Simulation summary

| Crystal | System | Theory | Remark | Result |
|---|---|---|---|---|
| amorphous In-Ga oxide (In:Ga = 1:1) | In atom (bonded to 5 O; 3.61 Å from the defect) at interstitial H (charge -1; as H on metal; nearest metals Ga at 1.7 Å, In at 1.8 Å, Ga at 2.7 Å, In at 3.1 Å and Ga at 3.3 Å) | LAK on r2SCAN geometries | such values missed their lab check, which had only other elements; a learned potential made the glass; usually not the lowest form at this charge; includes a lasting rearrangement of the glass | ¹¹⁵In NMR quadrupolar coupling parameter C_Q -235 MHz |
| amorphous In-Ga oxide (In:Ga = 3:1) | In atom (bonded to 6 O at 2.10 to 2.28 Å), defect-free, quenched sample 5 | LAK on r2SCAN geometries | such values missed their lab check, which had only other elements; a learned potential made the glass | ¹¹⁵In NMR quadrupolar coupling parameter C_Q -192 MHz |
| amorphous oxide with a metal composition of In:Ga:Zn = 5:1:3 | In atom (bonded to 5 O; 2.58 Å from the defect) at interstitial H (charge +1; as a hydroxyl; nearest metals In at 2.6 Å, In at 2.6 Å, In at 2.7 Å, In at 2.7 Å and In at 2.8 Å) | r²SCAN | such values missed their lab check, which had only other elements; a learned potential made the glass | ¹¹⁵In NMR quadrupolar coupling parameter C_Q 156 MHz; EFG asymmetry parameter η 0.29 |
| amorphous oxide of In and Ga in the atomic ratio 2:1 | In atom (bonded to 6 O at 2.13 to 2.29 Å), no defects, quench #6 | LAK on r2SCAN geometries | such values missed their lab check, which had only other elements; a learned potential made the glass | ¹¹⁵In NMR quadrupolar coupling parameter C_Q -94 MHz |
| amorphous oxide of In and Ga in the atomic ratio 1:2 | In atom (bonded to 5 O at 2.06 to 2.22 Å), no defects, quench #5 | r2SCAN with semicore states | such values missed their lab check, which had only other elements; a learned potential made the glass; the sign means little, as η is near 1 | ¹¹⁵In NMR quadrupolar coupling parameter C_Q -147 MHz |
| amorphous oxide with a metal composition of In:Ga:Zn = 2:3:1 | In atom (bonded to 6 O; 3.41 Å from the defect) at an O vacancy holding two H (charge 0; as two H on metals; the missing O was bonded to 2 In and 2 Ga; nearest metals Ga at 2.2 Å, In at 2.3 Å, In at 2.4 Å, Ga at 2.5 Å and In at 3.4 Å) | LAK on r2SCAN geometries | such values missed their lab check, which had only other elements; a learned potential made the glass | ¹¹⁵In NMR quadrupolar coupling parameter C_Q -186 MHz |
| amorphous oxide with a metal composition of In:Ga:Zn = 2:1:2 | In atom (bonded to 6 O; 3.73 Å from the defect) at an O vacancy holding one H (charge -1; as H on metal; the missing O was bonded to 1 In, 1 Ga and 1 Zn; nearest metals Ga at 1.5 Å, Zn at 1.9 Å, In at 2.0 Å, Zn at 3.4 Å and Zn at 3.7 Å) | LAK on r2SCAN geometries | such values missed their lab check, which had only other elements; a learned potential made the glass; it may ionize in a larger cell; metals trap two of the electrons, and in HSE06 such forms are almost never as stable as charge +1 | ¹¹⁵In NMR quadrupolar coupling parameter C_Q 177 MHz |
| amorphous oxide with a metal composition of In:Ga:Zn = 3:1:1 | In atom (bonded to 4 O; to 5 O without the defect; 2.74 Å from the defect) at an O vacancy (charge +2; the missing O was bonded to 2 In, 1 Ga and 1 Zn; nearest metals Zn at 2.3 Å, In at 2.5 Å, In at 2.7 Å, Ga at 2.9 Å and In at 3.1 Å) | r²SCAN | such values missed their lab check, which had only other elements; a learned potential made the glass | ¹¹⁵In NMR quadrupolar coupling parameter C_Q -319 MHz; EFG asymmetry parameter η 0.40 |
| amorphous oxide of In and Zn in the atomic ratio 2:1 | In atom (bonded to 6 O at 2.07 to 2.57 Å), no defects, quench #4 | LAK on r2SCAN geometries | such values missed their lab check, which had only other elements; a learned potential made the glass; the sign means little, as η is near 1 | ¹¹⁵In NMR quadrupolar coupling parameter C_Q 172 MHz |
| amorphous oxide with a metal composition of In:Ga:Zn = 4:1:1 | In atom (bonded to 6 O; 3.40 Å from the defect) at an O vacancy with one H 4.2 Å away (charge -1; as H on metal; the missing O was bonded to 1 In and 2 Ga; the metals nearest to the vacant site are Zn at 1.7 Å, In at 1.8 Å, In at 2.3 Å, In at 2.4 Å and Ga at 3.5 Å) | LAK on r2SCAN geometries | such values missed their lab check, which had only other elements; a learned potential made the glass; metals trap two of the electrons, and in HSE06 such forms are almost never as stable as charge +1; the sign means little, as η is near 1 | ¹¹⁵In NMR quadrupolar coupling parameter C_Q 114 MHz |
| amorphous oxide with a metal composition of In:Ga:Zn = 1:2:1 | In atom (bonded to 5 O; 2.58 Å from the defect) at an O vacancy holding one H (charge +1; as H on metal; the missing O was bonded to 1 In and 2 Ga; nearest metals Ga at 1.7 Å, In at 2.7 Å, Ga at 2.9 Å, Ga at 3.0 Å and Zn at 3.1 Å) | LAK on r2SCAN geometries | such values missed their lab check, which had only other elements; a learned potential made the glass | ¹¹⁵In NMR quadrupolar coupling parameter C_Q 311 MHz |
| amorphous oxide of In and Zn in the atomic ratio 5:1 | In atom (bonded to 6 O; 3.84 Å from the defect) at an O vacancy (charge +2; the missing O was bonded to 2 In and 2 Zn; nearest metals Zn at 2.3 Å, In at 2.4 Å, In at 2.4 Å, Zn at 2.7 Å and In at 3.8 Å) | r²SCAN | such values missed their lab check, which had only other elements; a learned potential made the glass | ¹¹⁵In NMR quadrupolar coupling parameter C_Q 180 MHz; EFG asymmetry parameter η 0.60 |
| amorphous oxide with a metal composition of In:Ga:Zn = 5:1:6 | In atom (bonded to 5 O at 2.07 to 2.33 Å), no defects, quench #5 | LAK on r2SCAN geometries | such values missed their lab check, which had only other elements; a learned potential made the glass | ¹¹⁵In NMR quadrupolar coupling parameter C_Q -170 MHz |
| amorphous oxide of In and Zn in the atomic ratio 1:5 | In atom (bonded to 5 O and 1 H; to 5 O without the defect; 1.88 Å from the defect) at interstitial H (charge -1; as H on metal; nearest metals Zn at 1.6 Å, In at 1.9 Å, Zn at 2.2 Å, Zn at 3.1 Å and In at 3.2 Å) | r²SCAN | such values missed their lab check, which had only other elements; a learned potential made the glass; usually not the lowest form at this charge; includes a lasting rearrangement of the glass | ¹¹⁵In NMR quadrupolar coupling parameter C_Q 153 MHz; EFG asymmetry parameter η 0.64 |
| amorphous oxide with a metal composition of In:Ga:Zn = 1:1:2 | In atom (bonded to 5 O; 2.60 Å from the defect) at two interstitial H from a split H2 (charge 0; as one H on metal and a hydroxyl; the metals nearest to either H are Zn at 1.6 Å, Zn at 2.5 Å, In at 2.6 Å, In at 2.6 Å and In at 2.8 Å) | r²SCAN | such values missed their lab check, which had only other elements; a learned potential made the glass | ¹¹⁵In NMR quadrupolar coupling parameter C_Q -123 MHz; EFG asymmetry parameter η 0.79 |
| amorphous oxide with a metal composition of In:Ga:Zn = 2:1:3 | In atom (bonded to 6 O at 2.08 to 2.40 Å), no defects, quench #6 | r2SCAN with semicore states | such values missed their lab check, which had only other elements; a learned potential made the glass | ¹¹⁵In NMR quadrupolar coupling parameter C_Q 207 MHz |
| amorphous In-Ga-Zn oxide (In:Ga:Zn = 2:1:1) | In atom (bonded to 6 O; 3.79 Å from the defect) at an O vacancy with one H 2.6 Å away (charge -1; as H on metal; the missing O was bonded to 1 In, 1 Ga and 2 Zn; the metals nearest to the vacant site are Ga at 1.6 Å, In at 1.7 Å, Zn at 2.2 Å, Zn at 2.3 Å and Zn at 3.6 Å) | r²SCAN | such values missed their lab check, which had only other elements; a learned potential made the glass; metals trap two of the electrons, and in HSE06 such forms are almost never as stable as charge +1 | ¹¹⁵In NMR quadrupolar coupling parameter C_Q -160 MHz; EFG asymmetry parameter η 0.71 |
| amorphous oxide of In and Zn in the atomic ratio 1:3 | In atom (bonded to 4 O; 3.95 Å from the defect) at interstitial H (charge -1; as H on metal; nearest metals Zn at 1.6 Å, Zn at 1.9 Å, In at 2.2 Å, Zn at 3.0 Å and Zn at 3.1 Å) | HSE06 on r2SCAN geometries | such values missed their lab check, which had only other elements; a learned potential made the glass; usually not the lowest form at this charge; the sign means little, as η is near 1 | ¹¹⁵In NMR quadrupolar coupling parameter C_Q 200 MHz |
| In2O3 in the amorphous phase | In atom (bonded to 6 O; 2.56 Å from the defect) at interstitial H (charge +1; as a hydroxyl; nearest metals In at 2.6 Å, In at 2.7 Å, In at 2.8 Å, In at 2.9 Å and In at 2.9 Å) | LAK on r2SCAN geometries | such values missed their lab check, which had only other elements; a learned potential made the glass; the sign means little, as η is near 1 | ¹¹⁵In NMR quadrupolar coupling parameter C_Q 142 MHz |
| amorphous oxide with a metal composition of In:Ga:Zn = 1:3:2 | In atom (bonded to 5 O at 2.06 to 2.29 Å), no defects, quench #6 | LAK on r2SCAN geometries | such values missed their lab check, which had only other elements; a learned potential made the glass; the sign means little, as η is near 1 | ¹¹⁵In NMR quadrupolar coupling parameter C_Q 191 MHz |
| amorphous oxide with a metal composition of In:Ga:Zn = 3:2:1 | In atom (with a share of the trapped electrons; neighbours O at 2.15, 2.18 and 2.33 Å; nearest metal In at 3.02 Å; 4.11 Å from the defect) at an O vacancy holding one H (charge -1; as H on metal; the missing O was bonded to 1 In, 1 Ga and 2 Zn; nearest metals Ga at 1.8 Å, Zn at 2.1 Å, In at 2.4 Å, Zn at 2.7 Å and Ga at 3.2 Å) | r²SCAN | such values missed their lab check, which had only other elements; a learned potential made the glass; it may ionize in a larger cell; metals trap two of the electrons, and in HSE06 such forms are almost never as stable as charge +1; the sign means little, as η is near 1 | ¹¹⁵In NMR quadrupolar coupling parameter C_Q -223 MHz; EFG asymmetry parameter η 0.97 |
| low-density a-InGaZnO4 (ρ = 5.53 g/cm³) | In atom (bonded to 5 O; to 4 O without the defect; 3.46 Å from the defect) at an O vacancy holding one H (charge -1; as H on metal; the missing O was bonded to 3 In and 1 Zn; nearest metals Zn at 2.1 Å, In at 2.3 Å, In at 2.5 Å, In at 2.5 Å and In at 2.8 Å) | LAK on r2SCAN geometries | such values missed their lab check, which had only other elements; a learned potential made the glass; it may ionize in a larger cell; metals trap two of the electrons, and in HSE06 such forms are almost never as stable as charge +1 | ¹¹⁵In NMR quadrupolar coupling parameter C_Q -177 MHz |
| amorphous oxide with a metal composition of In:Ga:Zn = 3:1:2 | In atom (bonded to 6 O; 2.76 Å from the defect) at interstitial H (charge -1; as H on metal; nearest metals In at 1.8 Å, Zn at 2.0 Å, Ga at 2.7 Å, In at 2.8 Å and Zn at 2.9 Å) | LAK on r2SCAN geometries | such values missed their lab check, which had only other elements; a learned potential made the glass; usually not the lowest form at this charge; includes a lasting rearrangement of the glass | ¹¹⁵In NMR quadrupolar coupling parameter C_Q 273 MHz |
| amorphous oxide of In and Zn in the atomic ratio 1:2 | In atom (bonded to 5 O; 3.14 Å from the defect) at interstitial H (charge -1; as a hydroxyl; nearest metals Zn at 2.4 Å, Zn at 2.5 Å, In at 2.9 Å, Zn at 3.0 Å and In at 3.1 Å) | LAK on r2SCAN geometries | such values missed their lab check, which had only other elements; a learned potential made the glass; it may ionize in a larger cell; metals trap two of the electrons, and in HSE06 such forms are almost never as stable as charge +1; includes a lasting rearrangement of the glass | ¹¹⁵In NMR quadrupolar coupling parameter C_Q 241 MHz |